formula, method, result
"Sb hopping along Se(for Si⁰)-Si¹⁺-O at a Si(110)/SiO2 interface, model A (entry 27: Si-Si 2.33 Å, Si-O-Si 143°) at -1.2% strain", hybrid DFT (HSE06), migration barrier 4.09 eV
oxygen on a monolayer of Ni on Co on Ni(111), the mean of r²SCAN and BEEF-vdW, adsorption energy ΔE_O at θ = 1/4 ML -2.19 eV; adsorption energy of oxygen on increasing the coverage from 1/4 to 1/2 ML -1.18 eV; differential adsorption energy of oxygen on going from 1/2 to 1 monolayer 0.32 eV; work function change at 1/4 ML 0.99 eV; perpendicular stretch frequency ν_⊥ of O adatoms at 1/4 ML 498 cm^-1; energy of interchanging the first and second layers of the O-covered surface -0.064 eV/atom
the insertion of B(OH) into H3CH2Si-SnH3, ωB97M-V (PySCF), energy barrier of the insertion reaction 46.91 kJ mol⁻¹
"O hopping along NH(for O)-Ge(for Si⁴⁺)-CH2(for O) in amorphous SiO2, model A (around 1: Si-O-Si 119° and 138°) at -2.1% strain", hybrid DFT (HSE06), migration barrier 2.17 eV